DFT results

| compound | space group | case | functional | remark | net magnetization [Bohr magnetons per atom] |
|---|---|---|---|---|---|
| Mg3Eu4Ga2Sn3 | P63/mmc | - | PBE+U | - | 2.45 |
| S6 Sn2 V1 | P3̄m1 | ε = +3% along [0001], all other strain components zero | r2SCAN+rVV10 | - | 0.11 |
| Cr3 Li2 Nb1 O8 | Cc | - | PBE+U | - | 0.00 |
| Ag1 Cr1 S1 Se1 | R3m | ε = +1.5% along [0001], all other strain components zero | DFT (LDA) | - | 0.75 |
| Al2 Eu3 Ge4 O14 | P321 | - | PBE+U | - | 0.91 |
| Cd1 Cu2 O4 Sn1 | P3̄m1 | -0.75% (0001) biaxial strain | PW91 | - | 0.00 |
| L12 Fe₃Ga | - | +1.5% (001) biaxial strain | DFT-PBEsol | - | 1.73 |
| Co4 In1 Tl1 | P6̄m2 | - | DFT-PBE | - | 0.71 |
| Ba1 O6 Ru2 Sr1 | Imm2 | +1% (001) biaxial strain | DFT-PBE | - | 0.39 |
| Cr2 F1 H1 | P4̄m2 | P = 1.5 GPa | DFT-PBEsol | not the ground state | 1.32 |
| Al1 Ge1 Ni2 | Fm3̄m | in the Ni₂MnGe lattice | PW91 | - | 0.00 |
| Mn2 Se1 Te1 | P2/m | uniaxial [001] strain of -3% | hybrid DFT (HSE06) | - | 0.00 |
| hexagonal Gd2O3 | P-3m1 | - | PBEsol+U | - | 2.80 |
| HfCoSi | F-43m | at 16 GPa | DFT-PBE | - | 0.28 |
| Ca2 Fe1 O6 Ta1 | I4/m | - | RPBE | not the ground state | 0.50 |
| Fe6 O8 Pt1 | C2/m | - | PBE+U | - | 0.00 |
| Mn2CoNiSb2 | R3m | +1.6% biaxial strain in the (11-20) plane | DFT-PBE | - | 1.17 |
| As2 Ca1 Co1 Ni1 | I4̄m2 | +2% (110) biaxial strain | RPBE | - | 0.20 |
| Ag2 Co5 Cu1 | P3m1 | - | DFT (LDA) | - | 0.96 |
| Cr4 F11 O1 | C2 | - | PBE+U | - | 0.69 |
| Au1 Co1 Pb4 | I422 | - | DFT-PBE | - | 0.23 |
| Mn1 O8 P2 W1 | P2₁/m | - | PBE+U | - | 0.25 |
| WVS2Se2 | P3m1 | at 1.5 GPa | PBE+D3(BJ) | - | 0.13 |
| CrNbSe4 | - | sheet, +1.2% biaxial strain in its plane | PW91 | - | 0.48 |